| Formula | System | Method | Remark | ⁶⁹Ga Fermi-contact hyperfine constant [MHz] | ⁶⁹Ga hyperfine tensor eigenvalue closest to zero [MHz] | Principal ⁶⁹Ga hyperfine coupling constant of intermediate magnitude [MHz] | ⁶⁹Ga hyperfine tensor eigenvalue of greatest magnitude [MHz] |
|---|---|---|---|---|---|---|---|
| amorphous In-Ga-Zn oxide (In:Ga:Zn = 2:1:1) | Ga atom (neighbours O at 1.84, 1.89 and 1.95 Å; nearest metal In at 2.97 Å; 1.75 Å from the defect) with the most spin in its sphere at an O vacancy with one H 2.0 Å away (charge 0; as H on metal; the missing O was bonded to 1 In, 1 Ga and 1 Zn; the metals nearest to the vacant site are Ga at 1.7 Å, In at 2.3 Å, Zn at 2.6 Å, Zn at 2.9 Å and Ga at 3.4 Å) | LAK on r2SCAN geometries | not checked against measurements; a learned potential made the glass; the isotropic part lacks core polarization; this form is never the stable one in HSE06 | 2665 | 2586 | 2587 | 2823 |
| amorphous Ga-Zn oxide (Ga:Zn = 1:1) | Ga atom (neighbours O at 1.86, 1.86 and 1.89 Å; H at 1.69 Å; nearest metal Zn at 2.82 Å; 1.69 Å from the defect) at an O vacancy holding one H (charge 0; as H on metal; the missing O was bonded to 1 Ga and 2 Zn; nearest metals Ga at 1.7 Å, Zn at 2.0 Å, Zn at 2.1 Å, Ga at 2.9 Å and Zn at 3.3 Å) | r2SCAN | not checked against measurements; a learned potential made the glass; it may ionize in a larger cell; this method's Ga and In couplings were 30 to 70% too small in two measured radicals; the isotropic part lacks core polarization; this form is never the stable one in HSE06 | 73.0 | 55.0 | 62.0 | 100 |
| amorphous GaZnO_x (Ga/Zn = 5/1) | Ga atom (neighbours O at 1.82, 1.83, 1.88 and 1.96 Å; nearest metal Zn at 2.86 Å; 4.6 Å from the defect) at an O vacancy (charge +1; the missing O was bonded to 3 Ga; nearest metals Ga at 1.5 Å, Ga at 1.7 Å, Ga at 3.0 Å, Ga at 3.2 Å and Ga at 3.6 Å) | LAK on r2SCAN geometries | not checked against measurements; a learned potential made the glass; the isotropic part lacks core polarization; this form is never the stable one in HSE06 | 28.4 | 24.7 | 25.5 | 35.0 |
| amorphous In-Ga oxide (In:Ga = 1:5) | Ga atom (neighbours O at 1.86, 1.87, 1.93, 1.95 and 2.17 Å; nearest metal Ga at 2.86 Å; 4.17 Å from the defect) at an O vacancy with one H 2.1 Å away (charge 0; as H on metal; the missing O was bonded to 3 Ga; the metals nearest to the vacant site are Ga at 1.7 Å, Ga at 2.2 Å, Ga at 2.4 Å, Ga at 3.2 Å and Ga at 3.4 Å) | r2SCAN | not checked against measurements; a learned potential made the glass; this method's Ga and In couplings were 30 to 70% too small in two measured radicals; the isotropic part lacks core polarization; this form is never the stable one in HSE06 | 45.4 | 43.7 | 44.4 | 48.1 |